Crystal & Space group & Case & Theory & Remark & Result \\
\hline
C8H8N2O2 & C2/c & at 3 GPa & revPBE0 & - & theoretical band gap 4.1 eV \\
gamma-GaSe & - & [11-20] axis strained uniaxially by +0.5% & SevenNet-l3i5+D3(BJ) (machine-learned potential) & - & strain energy per atom 0.129 meV/atom; uniaxial stress (tension positive) 0.334 GPa \\
Hg2SO4 & P2/c & +2.4% biaxial strain parallel to (001), zero out-of-plane strain & r2SCAN+D3(BJ) & - & mean NN distance 1.698 Å; distance from mercury to the closest atom in its first coordination shell 2.242 Å; maximum distance from Hg to its first-shell neighbors 2.242 Å \\
BaOCl & C2/m & - & r2SCAN+rVV10 & - & theoretical band gap 2.5 eV \\
InGa2BAs4 & P-4m2 & - & DFT-HSE06 & - & theoretical minimum vertical band gap 0.951 eV \\
C4H12AgN2O6 & C2/c & - & r2SCAN+D3(BJ) & - & lowest q = 0 optical phonon frequency ν_opt (minus sign if imaginary) 50.73 cm⁻¹ \\
KTaO3 & Pm-3m & +2.25% shear, axes [110] and [001] & DFT-PBEsol & - & strain energy per atom 2.004 meV/atom; shear stress 2.239 GPa \\
4Hc-TaSe2 & - & biaxially strained by +1% in the (0001) plane & sX-LDA & - & N(E) within ~0.4 eV of EF 0.606 states/eV per atom \\
Hf2ZrSiC4 & P3m1 & ordered P3m1 structure with 30% unlike-atom pairs & rSCAN & doubtful: it includes the strain energy of another functional's geometry & E_form -0.3 eV atom⁻¹ \\
RhCo3 & P-6m2 & [0001] axis strained uniaxially by -1% & DFT-PBEsol & - & a-axis lattice constant 2.559 Å; unit-cell parameter c 7.991 Å; calculated density 10.25 g cm⁻³; mean NN distance 2.450 Å; distance from rhodium to the closest atom in its first coordination shell 2.556 Å; maximum distance from Rh to its first-shell neighbors 2.559 Å \\
CaLaAg & I4mm & - & rMS-RPBEl & - & theoretical band gap 0.0 eV \\
RuNiCu5Al & Pmm2 & - & SG4 & - & atomic volume 12 Å3/atom \\
SnGe11Si2 & R3m & - & r2SCAN+rVV10 & doubtful: it includes the strain energy of another functional's geometry & E_form 0.0 eV atom⁻¹ \\
Hf3ZrSe3Te5 & P3m1 & at 2 GPa & r2SCAN+D3(BJ) & - & N(E) within ~0.4 eV of EF 0.205 states/eV per atom \\
Hg4SSe2Te & R3m & - & Stillinger-Weber (force field) & - & modulus of rigidity (Hill average) 17.21 GPa; modulus of elasticity (Hill average) 46.39 GPa; elastic constant C11 73.51 GPa; elastic constant C12 39.04 GPa; elastic constant C13 37.77 GPa; elastic constant C33 82.31 GPa \\
CuCPS & R3m & - & AM05 & without LO-TO splitting & maximum zone-center phonon frequency (no LO-TO splitting) 1466 cm⁻¹ \\
Au5Ni4 & C2/m & - & mBEEF & doubtful & total magnetic moment per atom 0.3 Bohr magnetons per atom \\
Mn5Fe2Co3 & P4/mmm & biaxially strained by +1% in the (100) plane & MEAM (force field) & - & strain energy per atom 0.670 meV/atom; mean in-plane normal stress in the tension-positive convention 0.972 GPa \\
Sc4C3 & I-43d & -2.4% biaxial strain parallel to (110), zero out-of-plane strain & DFT-r2SCAN & - & strain energy per atom 15.28 meV/atom; mean in-plane normal stress in the tension-positive convention -7.871 GPa \\
Ag4Cu3Al & I4/mmm & - & EAM (force field) & - & lowest q = 0 optical phonon frequency ν_opt (minus sign if imaginary) 85.51 cm⁻¹ \\
CsNa2SbSe4 & I-42m & +1.6% uniaxial strain along [100] & DFT-HSE06 & - & theoretical band gap 2.7 eV \\
Hf2Zr2C3O & R-3m & at 15 GPa & TM & - & theoretical band gap 0.0 eV \\
Co4PtNi3 & C2/m & biaxially strained by -1.5% in the (100) plane & DFT-PBEsol & - & maximum distance from Pt to its first-shell neighbors 2.570 Å; (100) out-of-plane strain 0.934 % \\
Hf4SnC3 & P63/mmc & - & TASK & - & N(E) within ~0.4 eV of EF 0.222 states/eV per atom \\